Formula, Symmetry, Case, Theory, Remark, Formation energy [eV]
InGaAl₂O₆, #8, "Hᵢ⁰ defect, 30-atom cell, μ_i = μ_i(pure element)", r2SCAN meta-GGA, doubtful: it includes the strain energy of another functional's geometry, 1.7
Si₃Ge₂Sn, #156, "Ge(Sn)⁰ defect, 24-atom cell, μ_i = μ_i(pure element)", DFT (PBE), doubtful: it includes the strain energy of another functional's geometry, -0.6
MgGeN₂, #166, "Hᵢ⁰ defect, 28-atom cell, μ_i = μ_i(pure element)", PET-MAD-S 1.6 (machine-learned potential), -, 1.7
hexagonal diamond Si, P63/mmc, "neutral H interstitial, 36-atom cell, from the pure elements", PET-MAD-S 1.6 (machine-learned potential), -, 1.2
cubic YSn₃, -, "Y(Sn)⁰ defect, Y-rich limit, 32-atom supercell", revTPSS, doubtful: it includes the strain energy of another functional's geometry, -1.4
Ta₅MoN₆, #162, "Va(Ta)⁰ defect (site 1 of 3), 36-atom cell, μ_i = μ_i(pure element)", DFT (PBE), -, 1.7
hexagonal H₄NF, -, "Va(H)⁰ defect (site 2 of 2), 36-atom cell, μ_i = μ_i(pure element)", PBE+D3(BJ), doubtful: it includes the strain energy of another functional's geometry, 3.2
MnFeNi₆, #225, "Fe(Mn)⁰ defect, 32-atom cell, μ_i = μ_i(pure element)", SevenNet-l3i5 (machine-learned potential), -, 0.1
CdHg₂Zn₃Te₆, #156, "Cd(Hg)⁰ defect (site 2 of 2), 36-atom cell, μ_i = μ_i(pure element)", DFT-LDA, -, -0.4
ZrV₂O₆H₂, -, "Va(H)⁰ defect in a sheet, 33-atom cell, μ_i = μ_i(pure element)", DFT (PBE), -, 0.4
Ge3Si7, R3m, "neutral Ge vacancy (site 3 of 3), 30-atom cell, Si-rich", DFT (PBEsol), doubtful: it includes the strain energy of another functional's geometry, 3.6
kesterite Cu₂ZnSnS₄, -, "Hᵢ⁰ defect, 32-atom cell, μ_i = μ_i(pure element)", DFT (PBE), -, 1.2
In₃GaSb₄, #160, "Va(In)⁰ defect (site 1 of 3), 32-atom cell, μ_i = μ_i(pure element)", DFT (PBEsol), -, 2.1
Ge₃Si, #156, "Va(Si)⁰ defect (site 2 of 2), Ge-rich limit, 32-atom supercell", DFT (PBE), -, 2.2
YNbO₄, #4, "Va(Nb)⁰ defect, 24-atom cell, μ_i = μ_i(pure element)", revPBE, -, 13.7
TaMoS2Se2, P-6m2, "neutral Ta-on-Se antisite, under -3% of biaxial strain in the (0001) plane (on the ordered crystal's own axes), 24-atom cell, from the pure elements", PBE+D3(BJ), -, 2.0
InGaAs₂, #156, "In(Ga)⁰ defect, 36-atom cell, μ_i = μ_i(pure element)", DFT-LDA, doubtful: it includes the strain energy of another functional's geometry, 0.1
Ga₂PSb, #160, "P(Ga)⁰ defect (next to 1 P and 3 Sb), 28-atom cell, μ_i = μ_i(pure element)", DFT (PBE), -, 1.7
GaAl5Sb6, Pm, "neutral Sb vacancy (site 5 of 6), 24-atom cell, from the pure elements", DFT (PBEsol), -, 3.2
Hf₂SSe₂Te, #156, "Se(Te)⁰ defect, 24-atom cell, μ_i = μ_i(pure element)", r2SCAN+D3(BJ), -, -0.9
NaSrIn₃P₄, #215, "Va(In)⁰ defect, 36-atom cell, μ_i = μ_i(pure element)", DFT (PBE), -, 3.1
LiIrGa₂, #139, "Va(Ir)⁰ defect, 32-atom supercell at +1.5% equibiaxial strain parallel to (001), pure elements as reservoirs", DFT (PBEsol), -, 2.0
BiCuSeO, #129, "Va(Bi)⁰ defect, 32-atom cell, μ_i = μ_i(pure element)", AM05, doubtful: it includes the strain energy of another functional's geometry, 1.3
Al4P3As, I-42m, "neutral P-on-As antisite, under -0.5% of biaxial strain in the (001) plane, 40-atom cell, from the pure elements", SevenNet-l3i5 (machine-learned potential), -, -0.3